Computed values

With HSE06 ΔSCF on r²SCAN+rVV10 geometries, we obtain for an N atom (in a molecule with no bond to the surface; bonded to N and C) of intact adsorbed benzotriazole on amorphous SiO₂ surface with Si-CH₃ species at an areal density of 4.1 nm⁻² (areal coverage of 0.69 per square nanometer) (remark: not checked against measurements; one small patch, and a learned potential made the glass) a core-level N 1s binding-energy shift (relative to N bonded to N and C in gaseous benzotriazole) of -1.27 eV.